## an O vacancy with added F near the interface of monoclinic HfO2(001) on amorphous SiO2, 0.8 Å into the monoclinic HfO2 from interface 2
DFT-HSE06 results
remark: one site in one model; a lower state of another sort isn't counted; not checked against measurements
passivation reaction energy (negative if exothermic) exchanging atoms with F2 molecules (Fermi level at mid-gap of monoclinic HfO2): -5.55 eV
passivation reaction energy (negative if exothermic) from HF, releasing 1/2 H2 (Fermi level at mid-gap of monoclinic HfO2): -2.65 eV

## V_O + F near the interface of a-HfO$_{2}$ on a-InGaZnO$_{4}$, 2.0 Å from interface 2 on the amorphous InGaZnO$_{4}$ side
DFT-HSE06 results
remark: one site in one model; a nearby site is lower; a lower state of another sort isn't counted; a lower structure may be missing; not checked against measurements
E$_{reaction}$ (passivation, F$_{2}$ reservoir) at E$_{F}$ = E$_{midgap}$ of amorphous InGaZnO$_{4}$, negative for exothermic: -2.50 eV
reaction energy for passivating the defect with HF and liberating 1/2 H$_{2}$, Fermi level at the middle of the amorphous InGaZnO$_{4}$ band gap (exothermic negative): 0.40 eV